According to r2SCAN+rVV10, RbLi2(NH2)3 (space group Cmcm) has an average Bader volume of Rb of 26.9 Å³, an average Bader volume of Li of 3.1 Å³, an average Bader volume of N of 19.7 Å³ and an average Bader volume of H of 4.6 Å³. According to r2SCAN meta-GGA, EuRuRhGe2 (space group I-4m2) has an absolute value of the nuclear quadrupole coupling constant of germanium of 34.6 MHz and a max. NQR freq. (Ge) of 5.62 MHz. At the r2SCAN+rVV10 level, BaAg$_{2}$InSe$_{4}$ (space group I$\bar{4}$2m, #121) (remark: metallic, and in good metals electrons carry most of the heat) shows a bulk modulus divided by modulus of rigidity of 2.57, a speed of longitudinal sound waves of 3.47 km/s, a speed of sound (transverse waves) of 1.76 km/s, a mean sound velocity v$_{m}$ of 1.97 km/s, a θ$_{D}$ of 196 K and a minimum lattice contribution to the thermal conductivity of 0.43 W/(m K). At the r2SCAN meta-GGA level, Bi6ZnO7(PO4)2 (space group C2) shows an elastic stiffness C44 of 19.9 GPa, an elastic stiffness C55 of 37.0 GPa, an elastic stiffness C66 of 16.3 GPa, an elastic stiffness C15 of -0.3 GPa, an elastic stiffness C25 of -0.1 GPa and an elastic stiffness C35 of -4.0 GPa. According to r2SCAN meta-GGA, NaCaBiF6 (space group No. 143) has a ΔE$_{f}$ of -3.3 eV/atom. At the r2SCAN meta-GGA level, La3Pd4Sb4 (space group Immm) shows a partial DOS of La 5d states at E$_{F}$ per eV and La atom of 0.57, a partial DOS of La 4f states at E$_{F}$ per eV and La atom of 0.063, a partial DOS of Pd 4d states at E$_{F}$ per eV and Pd atom of 0.21, a partial DOS of Sb 5s states at E$_{F}$ per eV and Sb atom of 0.013 and a partial DOS of Sb 5p states at E$_{F}$ per eV and Sb atom of 0.24. According to r2SCAN meta-GGA, K$_{3}$ErSi$_{2}$O$_{7}$ (space group P6$_{3}$/mcm, #193) has an effective hole mass parallel to the ab plane of 1.6 m_0 and a hole effective mass along the c axis of 9.4 m_0. At the r2SCAN meta-GGA level, Ca$_{2}$Ru$_{2}$Ge$_{2}$C (space group C2/m, #12) shows a L* (CIELAB colour) of 72, a color coordinate a* of -1, a CIE 1976 b* coordinate of -4 and a CIELAB chroma of 4. At the r2SCAN shifted to the HSE06 gap level, Rb$_{2}$PuSi$_{3}$O$_{9}$ (space group P6$_{3}$/m, #176) shows a static refractive index n(0) of 1.62, an electronic dielectric constant of 2.63, a RI at 589 nm of 1.64, a double refraction at long wavelengths of 0.042, an optical anisotropy Δn (589 nm) of 0.048 and an Abbe number V$_{d}$ of 53. At the r2SCAN meta-GGA level, MnTa4Se8 (space group P63/mmc) shows a density of states at the Fermi level with spin-orbit coupling of 0.24 per eV per atom. At the r2SCAN+rVV10 level, Ca$_{3}$Bi$_{2}$O (space group Cmcm, #63) shows an absorption cross section per unit volume of a small sphere in water from 400 to 700 nm of 23 μm²/μm³ and an absorption cross section per unit volume of a small sphere in water from 700 to 1350 nm of 11 μm²/μm³. According to r2SCAN meta-GGA, ZrPd$_{5}$Al$_{4}$ (space group P4/mmm, #123) has a real part of the dielectric function at 633 nm of -8.8 and an ε$_{2}$ at 633 nm of 8.7. At the r2SCAN meta-GGA level, Zr$_{4}$MnN$_{2}$ (space group Cmcm, #63) shows an occupation n_4d per Zr atom of 2.8, an E$_{F}$-referenced center of mass of the occupied Zr 4d partial DOS of -2.30 eV, an occupation n_3d per Mn atom of 5.6, an E$_{F}$-referenced center of mass of the occupied Mn 3d partial DOS of -2.51 eV, an occupation n_2p per N atom of 4.1 and an E$_{F}$-referenced center of mass of the occupied N 2p partial DOS of -4.67 eV. At the r2SCAN meta-GGA level, CaScTaIr2 (space group I-4m2) shows an interband ε$_{2}$ at 0.5 eV of 63, an interband ε$_{2}$ at 0.75 eV of 32, an interband ε$_{2}$ at 1 eV of 26, an interband ε$_{2}$ at 1.25 eV of 18, an interband ε$_{2}$ at 1.5 eV of 17 and an interband ε$_{2}$ at 2 eV of 14. At the r2SCAN+rVV10 level, Sr$_{2}$SnBi$_{2}$ (space group Immm, #71) (remark: metallic, and in good metals electrons carry most of the heat) shows a bulk modulus divided by modulus of rigidity of 1.77, a speed of longitudinal sound waves of 3.17 km/s, a speed of sound (transverse waves) of 1.80 km/s, a mean sound velocity v$_{m}$ of 2.00 km/s, a θ$_{D}$ of 183 K and a minimum lattice contribution to the thermal conductivity of 0.36 W/(m K). According to r2SCAN+rVV10, RbKZn$_{2}$BiAs (space group P3m1, #156) has an electronic DOS at the Fermi energy of 0.046 per eV per atom.